Simulation summary

According to vdW-DF2, silicon incorporated on the carbon sublattice in monoclinic TaTi3C (C2/m, #12) (1 out of 6) (remark: doubtful: it includes the strain energy of another functional's geometry) has a substitution energy of 2.69 eV. According to DFT-r2SCAN, oxygen incorporated on the sulfur sublattice (site 2 of 2) in monoclinic GaY4AsS2 (P2/m, #10) (1 out of 8) has a substitution energy of -0.11 eV. According to DFT-r2SCAN, a (100)-oriented surface of tetragonal MnPrGe (P4/nmm, #129) (4.0 Å slab) (remark: doubtful: the cell isn't fully relaxed) has a net magnetization of 2.61 μB per atom. At the DFT-r2SCAN level, a (110)-oriented surface of cubic AlRuMnTi (F-43m, #216) (8.4 Å slab) (remark: doubtful) shows a DOS within ~0.2 eV of E_F of 0.495 states/eV per atom, a degree of spin polarisation around E_F of -28.90 % and a max. atomic spin moment m_s of 3.675 μ_B. At the r²SCAN+rVV10+SOC level, a (100)-oriented surface of orthorhombic CuCsSe (Cmcm, #63) (5.4 Å slab) shows an ionization potential of 2.21 eV. At the r²SCAN+rVV10 level, zinc incorporated on the silicon sublattice (site 2 of 2) in two-layer pseudowollastonite (CaSiO3) (1 out of 6) shows a total magnetization of the cell of 2 μ_B and a max. atomic spin moment m_s of 0.791 μ_B. At the DFT-PBEsol level, triclinic Cu2C3S3 (P-1, #2) (remark: doubtful: the average over energy may be far from the value at the Fermi level itself, and can even change the other way) shows a DOS within ~0.4 eV of E_F of 0.211 states/eV per atom. At the DFT-HSE06 level, a (010)-oriented surface of monoclinic PtLa2MgO6 (P21/c, #14) (8.5 Å slab) shows a computed lowest direct band-gap energy E_dir of 1.943 eV. According to PBEsol+D3, monoclinic ZnHg2Cd2S5 (Cm, #8) (remark: doubtful: it includes the strain energy of another functional's geometry) has a formation energy from the elements of -0.57 eV/atom. According to DFT-PBEsol, Bi2Se2ICl (Pmn21) has a formation energy from the elements of -0.58 eV/atom. At the WC level, a (100)-oriented surface of tetragonal PbClI (P4/nmm, #129) (14.2 Å slab) shows an electron affinity of 3.85 eV. At the DFT-r2SCAN level, tetragonal NiYP2 (I-4m2, #119) shows an a-axis length of 3.811 Å, a unit-cell edge length c of 9.127 Å, a calculated density of 5.249 g cm⁻³, a mean NN distance of 2.396 Å and a smallest interatomic separation of 2.219 Å.